Simulation summary

compound, space group, functional, result
TiNi9Ge2, #123, DFT (r2SCAN), unscreened plasma energy of the conduction electrons 2.08 eV; lowest bare plasma energy over all polarisations 1.99 eV; energy of the lowest plasmon mode 17.35 eV; −Re(ε)/Im(ε) at a wavelength of 633 nm 0.38; total solar absorptance of an opaque surface 35 %; visible light transmittance of a 10 nm film 17 %
V4Zn2CN, #164, DFT (r2SCAN), mean V Bader volume 9.9 Å³; mean Zn Bader volume 17.0 Å³; mean C Bader volume 10.4 Å³; mean N Bader volume 9.6 Å³